Calculated properties

A Si atom (in C4H12NSi; bonded to N and 2 C, and to O of the surface) of the adsorbed product of the step O-H* + SiMe2(NMe2)2 → O-SiMe2(NMe2)* + HNMe2 on hydroxylated α-Al2O3(0001) termination with 15.3 μ-OH/nm² (coverage 0.73 × 10¹⁴ cm⁻²) was studied in r²SCAN on r²SCAN+rVV10 geometries (remark: the product may have lower forms), where its Bader charge of Si (ground state) equals 2.98 e, its Bader charge of Si (with the core hole, counting its charge) equals 2.50 e and its adsorbate's gain of Bader electrons with the core hole (which overstates the charge transfer) equals 0.26.

β-brass (CuZn) (r²SCAN geometry) was studied in PBEsol + Boltzmann transport with a constant mean free path (remark: the same calculation in r2SCAN missed its lab check), where its apparent carrier density from the size of the mean Hall coefficient at 295 K equals 14.4 ×10²² cm⁻³ and its Hall mobility at 295 K per nm of mean free path equals 0.610 cm²/(V s).

Within PBE0-D3(BJ)/SMD//B3LYP-D4 with no outer waters, the aqueous complexation reaction [Ga(H2O)6]³⁺ + CN⁻ = [Ga(CN)(H2O)5]²⁺ + H2O (ligand, in any protonation state: cyanide) (remark: the same calculation in ωB97M-V/SMD missed its lab check; the method's mean absolute error on like measurements is 8.8 log units) is found to have a log10 of the binding constant at 25 °C of 15.3.

Within scalar-relativistic r²SCAN, a free pair of neutral aluminum atoms (lowest electronic state found, relative to the separated-atom limit) (remark: not checked against measurements) is found to have an interaction energy (0.1 Å apart) of 12486.2 eV, an interaction energy (0.125 Å apart) of 8767.8 eV, an interaction energy (0.15 Å apart) of 6472.0 eV, an interaction energy (0.2 Å apart) of 3828.0 eV, an interaction energy (0.25 Å apart) of 2413.0 eV and an interaction energy (0.3 Å apart) of 1602.1 eV.

Within r2SCAN meta-GGA, off-center La on Si's site in LaSi2 (I41/amd) is found to have a relaxation volume (216-site supercell) of 25.9 Å³, a distance from the defect atom to the nearest Si atom of 2.73 Å, a displacement of the La defect atom from the center of its site of 0.95 Å and a Bader charge of the La defect atom of 0.76 e.

Within r²SCAN-D4//ωB97X-D3(BJ), the gas-phase dissociative ionization e⁻ + SbCl2(NMe2) → SbCl(NMe2) + Cl⁺ + 2 e⁻ (remark: not checked against measurements) is found to have a thermochemical threshold energy at 0 K of 16.54 eV.

Nb vacancy in NbSi2 (P6222) was studied in RPBE + dilute-defect thermodynamics (remark: not checked against measurements), where its effective formation energy at low temperature (stoichiometric crystal) equals 2.19 eV.

Within r²SCAN+rVV10, wurtzite AlN doped with 33.3% Gd on the cation sites (biaxially strained (-1%) (0001) film, single Al32Gd16N48 SQS, coherent polarization reversal through the layered hexagonal phase) (remark: this method missed its lab check; real films switch at far lower fields) is found to have an intrinsic coercive field from the path's steepest slope (forward) of 37.9 MV/cm and an intrinsic coercive field from the path's steepest slope (backward) of 37.5 MV/cm.

A C atom (in C3H9Si; bonded to 3 H and Si; C-Si 1.87 Å) of the adsorbed product of the step SiMe3(NMe2) → SiMe3* + NMe2* on clean rutile TiO2(110) (coverage 0.87 × 10¹⁴ cm⁻²) was studied in PBEsol ΔSCF on r²SCAN+rVV10 geometries (remark: its lab check passed, but had no case like this; the product may have lower forms), where its core-level C 1s binding energy (from the vacuum level of the adsorbate-free surface, calibrated to one measured line) equals 289.75 eV.

germanium (Ge) (Fd-3m, #227) (compression ∥ [100], all other σij = 0) was studied in RPBE, where its true compressive stress (at 0.8% compressive strain) equals 0.62 GPa, its true compressive stress (at 2% compressive strain) equals 1.60 GPa, its true compressive stress (at 4% compressive strain) equals 3.14 GPa, its true compressive stress (at 6% compressive strain) equals 4.57 GPa, its true compressive stress (at 8% compressive strain) equals 5.84 GPa and its true compressive stress (at 10% compressive strain) equals 6.81 GPa.

the loss of NC4H8 from HfCl3(NC4H8) to give HfCl3 in the gas phase (ligand: pyrrolidino) was studied in PBE0-D3(BJ)//ωB97X-D3(BJ) (remark: not checked against measurements), where its bond dissociation energy at 0 K equals 4.07 eV.

gaseous RhCp(OH2)⁺ (doublet, cation of: aqua(cyclopentadienyl)rhodium) was studied in ωB97X-D3(BJ), where its shortest Rh-C distance (center to ligand) equals 2.134 Å, its longest Rh-C distance (center to ligand) equals 2.227 Å, its Rh-O distance equals 2.158 Å and its Cp-Rh-O angle equals 143 degrees.

The F_Al–F_Al pair (both F atoms off-center) in aluminium (Al) (Fm-3m, #225) (108-site supercell, 2.27 Å apart, on lattice sites 2.82 Å apart, sharing no host neighbours, each F beside 2 Al) was studied in RPBE on rescaled r²SCAN geometries (remark: the same calculation in r2SCAN missed its lab check on indium's pairs in Cu and Ag; takes r2SCAN's k-mesh correction, which is too large for this functional; may include binding to the vacancy beside F; the interaction reaches far, so further shells and periodic images may matter), where its binding energy (positive if they attract) equals 1.024 eV.

Within scalar-relativistic ωB97M-V, a pair of neutral Ar and Pt atoms in vacuum (head-on impact, CM-frame energies, lowest electronic state obtained) (remark: not checked against measurements) is found to have a distance of closest approach (at 300 eV) of 0.846 Å, a distance of closest approach (at 1000 eV) of 0.614 Å and a distance of closest approach (at 3000 eV) of 0.4326 Å.

AlCp adsorbed on Al-terminated Al3Ti(110) was studied in rev-vdW-DF2, where its shortest bond from adsorbate Al to surface Ti equals 2.59 Å, its shortest bond from adsorbate Al to surface Al equals 2.96 Å, its longest Al-C bond length within the adsorbate equals 2.29 Å and its longest C-C bond length within the adsorbate equals 1.43 Å.

The 13 O atoms (those within 4 Å of the defect) at an O vacancy holding one H (charge +1; as H on metal; the missing O was bonded to 3 In; nearest metals In at 1.9 Å, In at 2.2 Å, In at 2.8 Å, In at 3.3 Å and In at 3.6 Å) in amorphous indium gallium zinc oxide with an atomic ratio of In:Ga:Zn = 10:1:1 was studied in r2SCAN meta-GGA (remark: not checked against measurements; a learned potential made the glass; without the cell's charged background, about 0.2 eV higher per unit of positive charge), where its mean initial-state O 1s binding-energy shift (relative to the same atoms without the defect) equals 0.17 eV.